- HgCd5Se4Te2 [Cm], neutral selenium-site vacancy (VSe) (site 4 of 4), supercell of 36 atoms: HSE average displacement of first-nearest-neighbor atoms away from the defect site -0.014 Å, largest host-atom relaxation distance 0.729 Å
- SrAlNbO5 [C2/c], neutral Al vacancy, 32-atom cell: r²SCAN average displacement of first-nearest-neighbor atoms away from the defect site 0.265 Å, largest host-atom relaxation distance 0.529 Å
- La2Se3 [P21/m], neutral selenium-site vacancy (VSe) (6-fold site), supercell of 30 atoms: r²SCAN average displacement of first-nearest-neighbor atoms away from the defect site -0.514 Å, largest host-atom relaxation distance 3.025 Å
- CuNi4Sc [F-43m], neutral antisite scandium on the copper sublattice (ScCu), supercell of 24 atoms: r²SCAN average displacement of first-nearest-neighbor atoms away from the defect site 0.035 Å, largest host-atom relaxation distance 0.114 Å
- TaLaN2O [Pmc21], neutral tantalum-site vacancy (VTa), supercell of 40 atoms: GGA-PBEsol average displacement of first-nearest-neighbor atoms away from the defect site 0.078 Å, largest host-atom relaxation distance 0.284 Å
- Ti8C2N3 [C2/m], neutral N vacancy (site 2 of 2), 26-atom cell: r²SCAN average displacement of first-nearest-neighbor atoms away from the defect site 0.057 Å, largest host-atom relaxation distance 0.074 Å
- MgLa2MoO6 [R-3], neutral La vacancy, 30-atom cell: r²SCAN average displacement of first-nearest-neighbor atoms away from the defect site 0.208 Å, largest host-atom relaxation distance 0.231 Å
- AuPd2AgO4 [P2/m], neutral antisite silver on the palladium sublattice (AgPd) (6-fold site), supercell of 24 atoms: r²SCAN average displacement of first-nearest-neighbor atoms away from the defect site 0.138 Å, largest host-atom relaxation distance 0.213 Å
- Pt5S4Se5Te [P3m1], neutral antisite sulfur on the platinum sublattice (SPt) (site 4 of 5), supercell of 45 atoms: r2SCAN+D3(BJ) average displacement of first-nearest-neighbor atoms away from the defect site 0.066 Å, largest host-atom relaxation distance 0.081 Å
- CoRuMoTi3 [P4mm], neutral titanium-site vacancy (VTi) (next to 4 Co, 4 Ru and 6 Ti), supercell of 24 atoms: r²SCAN average displacement of first-nearest-neighbor atoms away from the defect site -0.010 Å, largest host-atom relaxation distance 0.237 Å
- In3Pt2La3 [P-62m], neutral lanthanum-site vacancy (VLa), supercell of 24 atoms: GGA-PBEsol average displacement of first-nearest-neighbor atoms away from the defect site -0.177 Å, largest host-atom relaxation distance 0.657 Å
- IrPd3Ni4Si8 [Cm], neutral Ni vacancy (site 2 of 3), 32-atom cell: r²SCAN average displacement of first-nearest-neighbor atoms away from the defect site -0.041 Å, largest host-atom relaxation distance 0.212 Å
- Nb3Zr3C2N4 [P4mm], neutral niobium-site vacancy (VNb) (site 2 of 3), supercell of 48 atoms: r²SCAN average displacement of first-nearest-neighbor atoms away from the defect site -0.005 Å, largest host-atom relaxation distance 0.116 Å
- Ca2RhAl3 [P63/mmc], neutral Al-on-Rh antisite, 36-atom cell: r²SCAN average displacement of first-nearest-neighbor atoms away from the defect site 0.103 Å, largest host-atom relaxation distance 0.104 Å
- Re2NiO8 [P-3m1], neutral oxygen-site vacancy (VO) (1-fold site), supercell of 33 atoms: r2SCAN+rVV10 average displacement of first-nearest-neighbor atoms away from the defect site 0.279 Å, largest host-atom relaxation distance 0.279 Å
- InCuPd4 [C2/m], neutral copper-site vacancy (VCu), supercell of 36 atoms: r²SCAN average displacement of first-nearest-neighbor atoms away from the defect site -0.010 Å, largest host-atom relaxation distance 0.136 Å
- Y3CoAl3Sn2 [P31m], neutral Al vacancy, 27-atom cell: GGA-PBEsol average displacement of first-nearest-neighbor atoms away from the defect site -0.007 Å, largest host-atom relaxation distance 0.196 Å
- Al3B3P4As2 [P3m1], neutral boron-site vacancy (VB) (next to 4 P), supercell of 48 atoms: r²SCAN average displacement of first-nearest-neighbor atoms away from the defect site 0.027 Å, largest host-atom relaxation distance 0.449 Å
- Ag2Pd5Te [I4mm], neutral silver-site vacancy (VAg), supercell of 32 atoms: r²SCAN average displacement of first-nearest-neighbor atoms away from the defect site -0.037 Å, largest host-atom relaxation distance 0.235 Å
- ScYAs2O8 [I-4m2], neutral antisite arsenic on the scandium sublattice (AsSc), supercell of 48 atoms: HSE average displacement of first-nearest-neighbor atoms away from the defect site 0.059 Å, largest host-atom relaxation distance 0.200 Å
- Co5Fe12Ce2 [R-3m], neutral cobalt-site vacancy (VCo) (13-fold site), supercell of 38 atoms: GGA-PBEsol (remark: doubtful) average displacement of first-nearest-neighbor atoms away from the defect site -0.006 Å, largest host-atom relaxation distance 0.235 Å
- VNb2Hf2C5 [R-3m], neutral carbon-site vacancy (v(C)) (next to 6 Hf), supercell of 40 atoms: r²SCAN average displacement of first-nearest-neighbor atoms away from the defect site 0.055 Å, largest host-atom relaxation distance 0.056 Å
- Sn2Pt4YCa [P-6m2], neutral platinum-site vacancy (VPt) (next to 1 Ca, 4 Pt, 3 Sn and 3 Y), supercell of 32 atoms: r²SCAN average displacement of first-nearest-neighbor atoms away from the defect site -0.013 Å, largest host-atom relaxation distance 0.102 Å
- In3Ga5As8 [R3m], neutral As vacancy (site 3 of 8), 48-atom cell: r²SCAN (remark: doubtful: the cells may differ in a second way, such as a distortion that only some of them made, so their differences needn't come from the stated change) average displacement of first-nearest-neighbor atoms away from the defect site -0.168 Å, largest host-atom relaxation distance 0.625 Å